Calculated properties

When a slab model of the orthorhombic Pca21 ZrO2 (010) surface (free-standing, 6 cation layers) (c-polar, clean 2×1 slab cell, 1 Ti substituting Zr per 54 Å² cell, dopants in the top cation layer) is calculated with r²SCAN+rVV10 (remark: not checked against measurements), the effective coordination number averaged over Ti sites is 4.3, the mean titanium bond length ⟨d⟩ is 1.890 Å, the average Bader charge on the titanium atoms is 2.27 e and the average bond vector change in regions remote from the dopants is 0.00 Å.